Computed values

The (110) surface of Rh2Sn (Pnma) (5.0 Å film) was studied in DFT-r2SCAN, where its electron work function equals 4.56 eV.

CoNi₂Zn (No. 139) was studied in PBEsol+DMFT, where its highest long-lived on-site d-electron moment in the paramagnetic (PM) phase equals 1.149 Bohr magnetons and its largest instantaneous d-electron local moment equals 1.645 Bohr magnetons.

An As dopant on a vanadium site in A15 V₃Pd (substituted fraction x = 1/24) was studied in DFT-HSE06 (remark: doubtful: it includes the strain energy of another functional's geometry), where its substitutional energy equals -0.71 eV.

Within DFT-r2SCAN, Nb substituting for Ta (site 3 of 3) in Ta6VC7 (R-3m) (4.17% Nb) is found to have an a-axis lattice constant of 3.136 Å, a length of lattice vector c of 53.40 Å, a mean distance between the dopant and its 6 nearest neighbours of 2.230 Å and an atomic volume change ΔΩ/Ω_0 of 0.070 %.

A neutral Te-site vacancy (6-fold site) in a sheet of ordered BiSbS₁.₅Te₁.₅ (pure-element reservoirs, 20-atom supercell) was studied in DFT-PBEsol, where its formation energy equals 1.22 eV.

Within DFT-HSE06, Si substituting for Sb (next to 3 Al and 1 Ga) in Ga5Al3Sb8 (Cmm2) (1 in 16) (remark: doubtful: it includes the strain energy of another functional's geometry) is found to have a substitutional energy of 1.38 eV.

Within HSE06+D3(BJ), Ce₂GeBr₂ (No. 164) is found to have a largest atomic spin magnetic moment of 0.979 Bohr magnetons.

Neutral interstitial Mn in Mn₃WO₆ (No. 148) (40-atom simulation cell) was studied in DFT-HSE06 (remark: not the ground state), where its computed largest gap near E_F equals 1.594 eV, its computed gap between the highest occupied and lowest unoccupied levels equals 1.594 eV, its M_tot per cell equals 63 Bohr magnetons and its largest atomic spin magnetic moment equals 4.392 Bohr magnetons.

Within DFT-HSE06, the (11-20) HfTa₂NbN₄ surface (No. 156) (film 6.0 angstroms in thickness) is found to have a computed bandgap of 0.00 eV.

SrNiAl₂ (No. 166) was studied in BEEF-vdW, where its density of states N(E) averaged over approximately E_F ± 0.4 eV equals 0.685 states/eV per atom.

A (110) film of TiAuZn2 (about 9 Å thick) was studied in DFT-PBEsol, where its electron work function equals 4.62 eV.

TaWReS6 (Cm) was studied in r²SCAN+D3(BJ), where its CBM effective mass equals 0.90 m0.

A neutral O interstitial in CaMg₈Al₄ (No. 12) (pure-element reservoirs, 26-atom supercell) was studied in DFT-r2SCAN, where its formation energy equals -5.08 eV.

The (100) surface of Ti2Bi (I4/mmm) (10.2 Å film) was studied in r²SCAN+SOC, where its density of states N(E) averaged over approximately E_F ± 0.2 eV equals 1.383 states/eV per atom.

Within DFT-PBEsol, a neutral In-site vacancy in ordered Hf₂In₀.₅Ga₀.₅ (No. 124) (pure-element reservoirs, 24-atom supercell) is found to have a formation energy of 1.46 eV.

the (001) Ta₆W₅Ru surface (No. 71) (film 13.6 angstroms in thickness) was studied in DFT-HSE06, where its computed bandgap equals 0.00 eV.